delafossite YCuO2 (R-3m) was studied in r²SCAN, where its m* of holes parallel to the (001) plane equals 2.3 m_e and its effective mass of holes in the c direction equals 11 m_e.

Within r2SCAN+U, monoclinic MgMn2O4 (#9) is found to have an effective mass of holes in the c direction of 1.5 m_e and a b-axis hole effective mass of 3.5 m_e.

Within r²SCAN, Cs4Rb2Zn2O5 (C2/m) is found to have a b-axis hole effective mass of 11 m_e, a m*h (16° off [101]) of 12 m_e and a m*h (17° off [10−1]) of 32 m_e.

Within r2SCAN+U, triclinic Cs2CuFe3F12 (#2) is found to have a m*h (3° off [110]) of 9.7 m_e.

Within r2SCAN+U+rVV10, triclinic MgMn5FeO12 (#1) is found to have a m*h (2° off [1−10]) of 18 m_e.

monoclinic Li2CaGeBr6 (#15) was studied in r2SCAN+rVV10, where its m*h (11° off [10−1]) equals 1.6 m_e, its b-axis hole effective mass equals 4.5 m_e and its m*h (21° off [101]) equals 4.8 m_e.

TlMn2InBr8 (C2/m) was studied in r2SCAN+U+rVV10, where its hole effective mass at 3 degrees from the crystallographic a direction equals 1.7 m_e, its m* of holes at 3° from the normal to (001) equals 7.9 m_e and its b-axis hole effective mass equals 28 m_e.

trigonal IrBr3 (#162) was studied in r2SCAN+rVV10, where its m* of holes parallel to the (001) plane equals 1.4 m_e and its effective mass of holes in the c direction equals 2.7 m_e.

monoclinic CsLiPbCl4 (#11) was studied in r2SCAN+rVV10, where its b-axis hole effective mass equals 1.7 m_e, its m* of holes at 11° from the normal to (001) equals 3.4 m_e and its hole effective mass at 11 degrees from the crystallographic a direction equals 6.0 m_e.

Within r²SCAN, tetragonal NaGdMo2O8 (#82) is found to have a m* of holes parallel to the (001) plane of 2.4 m_e and an effective mass of holes in the c direction of 14 m_e.

Within r2SCAN+rVV10, rhombohedral TlSrTeBr (#160) is found to have a m* of holes parallel to the (001) plane of 1.2 m_e and an effective mass of holes in the c direction of 0.43 m_e.

Within r2SCAN+rVV10, triclinic KSiSe3 (#2) is found to have a hole eff. mass (23° from bc-plane normal) of 0.58 m_e, a m*h (20° off [10−1]) of 2.1 m_e and a m*h (7° off [1−11]) of 4.7 m_e.